Q: What does PBEsol ΔSCF on r²SCAN+rVV10 geometries give for a C atom (in C2H5O; bonded to 3 H and C) of reacted Si(OEt)4 (split into C6H15O3Si (on Hf and O) and C2H5O (on Hf)) on fluorinated monoclinic HfO2(001) surface with 7.6 bridging F atoms per nm² (at a coverage of 0.95/nm²) (remark: its lab check passed, but had no case like this; one of several forms of this termination; the surface is metastable, as it has a lower form; other products may be lower)?
A: The binding energy E_b of the carbon 1s level with respect to the vacuum level of the surface without adsorbates (calibrated to one measured line) is 290.16 eV.